Computed values

formula	symmetry	case	theory	remark	result
Cu3Au-type MnNi₃	-	gallium-for-nickel substitution (Ga_Ni), 1 out of 24	PBEsol	-	density of states within about 0.4 eV of the Fermi energy 1.046 states/eV per atom; spin polarization near the Fermi level 21.52 %; largest single-site spin moment (m_max) 3.077 μB
Rb₂PdAgF₆	I4/mmm	neutral rubidium vacancy (V_Rb), 30 atoms per supercell	LDA	-	density of states within about 0.4 eV of the Fermi energy 0.278 states/eV per atom
Nb₁₀Ga₃Sn₃	P1	neutral niobium vacancy (V_Nb) (next to 1 Ga, 2 Nb and 3 Sn), 32 atoms per supercell	r²SCAN+SOC	-	density of states within about 0.4 eV of the Fermi energy 0.582 states/eV per atom
rock-salt TiC	Fm-3m	-	LDA	-	density of states within about 0.4 eV of the Fermi energy 0.162 states/eV per atom
MgScTiS4	Imma	neutral Mg vacancy, 28-atom cell	r²SCAN+D3(BJ)	-	density of states within about 0.4 eV of the Fermi energy 0.131 states/eV per atom; spin polarization near the Fermi level 78.11 %; total magnetic moment per cell 2 μB; largest single-site spin moment (m_max) 0.441 μB
AgAu₁₁Zn₆Ga₁₂	P31m	-	PBEsol	-	density of states within about 0.4 eV of the Fermi energy 0.356 states/eV per atom
Au₂CuSn	R3m	lithium-for-gold substitution (Li_Au) (10-fold site), 1 out of 16	SOGGA	-	density of states within about 0.4 eV of the Fermi energy 0.327 states/eV per atom
Yb4Rh7Sb6	Im-3m	-	r2SCAN	doubtful	density of states within about 0.4 eV of the Fermi energy 3.742 states/eV per atom
CuGe₃As₄	Pmn2₁	-	SCAN+rVV10	-	density of states within about 0.4 eV of the Fermi energy 0.346 states/eV per atom
A15 Nb3Pt	Pm-3n	-	LDA+U+SOC	-	density of states within about 0.4 eV of the Fermi energy 1.089 states/eV per atom
Sc3HfSn2C2	P3m1	neutral C vacancy (next to 3 Hf and 3 Sc), 32-atom cell	HISS	-	density of states within about 0.4 eV of the Fermi energy 0.314 states/eV per atom
HfSnS₃Te	P3m1	selenium-for-sulfur substitution (Se_S) (site 2 of 3), 1 out of 12	rev-vdW-DF2	doubtful	density of states within about 0.4 eV of the Fermi energy 0.269 states/eV per atom
HfTaNb₆	Amm2	neutral niobium vacancy (V_Nb) (site 4 of 4), 32 atoms per supercell	r2SCAN	-	density of states within about 0.4 eV of the Fermi energy 1.276 states/eV per atom
ScHfIrCo	F4̄3m	-	optPBE-vdW	-	density of states within about 0.4 eV of the Fermi energy 0.609 states/eV per atom; spin polarization near the Fermi level 9.07 %; largest single-site spin moment (m_max) 1.042 μB
Ti3Al3Si2C4	P-3m1	-	HSE06	-	density of states within about 0.4 eV of the Fermi energy 0.183 states/eV per atom
La₅Ag₂Sb	I4/mcm	lithium-for-silver substitution (Li_Ag), 1 out of 8	PBEsol	-	density of states within about 0.4 eV of the Fermi energy 1.298 states/eV per atom